Simulation summary

With PET-MAD-S 1.6 (machine-learned potential), we obtain for the (10-10) surface of Rb2LiRhCl6 (P-3m1) (6.0 Å film) a surface energy of 0.16 J/m². Calculations on a Ni2Ge(11-20) slab (P63/mmc, No. 194) (film 6.0 angstroms in thickness) with DFT (PBE) (remark: doubtful: it includes the strain energy of another functional's geometry) yield a surface energy of 1.20 J/m². With DFT (PBEsol), we obtain for Y on the Zr site (Y_Zr) (site 2 of 2) in ordered Hf0.25Zr0.75O2 (I-42m, No. 121) (x_Y = 8.33%) (remark: doubtful: the moment doesn't fit the electron count, so bands are partly filled on this k-mesh) a calculated widest gap near the Fermi level of 4.081 eV and a calculated gap between filled and empty levels of 0.000 eV. With RPBE, we obtain for a SnSi2(100) slab (I-4m2, No. 119) (8.3 Å thick hydrogen-passivated film) an electron affinity of 3.62 eV. Calculations on a cristobalite-like GeSe2(110) slab (I-42d, No. 122) (film 8.2 angstroms in thickness) with DFT (PBEsol) yield an electron affinity of 4.58 eV. Calculations on AuAg (R-3m) with DFT (PBE) yield a lattice constant a of 2.943 Å and a lattice constant c of 14.27 Å. With DFT (PBEsol), we obtain for a CoNiGeSi(010) slab (Pmn21, No. 31) (film 10.5 angstroms in thickness) a surface energy of 2.41 J/m². Calculations on N substituting for S in 2H-MoS2 (P63/mmc) (1 in 16) with PBE+D3(BJ) yield a lattice constant a of 3.137 Å, a lattice constant c of 11.99 Å, a mean distance from the doped site to its 3 nearest neighbours of 2.001 Å and a change in volume per atom of -1.420 %. With HSE06+D3(BJ), we obtain for Sn on the P site (Sn_P) (site 1 of 3) in Ga3Al3P5As (Pmm2, No. 25) (1 of 10 replaced) a calculated widest gap near the Fermi level of 0.486 eV and a calculated gap between filled and empty levels of 0.000 eV. With DFT (r2SCAN), we obtain for a neutral Co-on-Ta antisite in CoTa2O6 (P42/mnm) (36-atom cell) a calculated gap between filled and empty levels of 0.000 eV. Calculations on Hf at a substitutional site (Hf_Ti) (14-fold site) in Ti (Cmmm, No. 65) (8.33% Hf doping, +3% biaxial strain in the (10-10) plane) with DFT (PBE) yield a density of states within about 0.4 eV of the Fermi level of 1.191 states/eV per atom. Calculations on a 2D form of Ge2PBr (at an in-plane biaxial strain of +2%) with HSE06@PBE yield an ionization potential of 5.70 eV.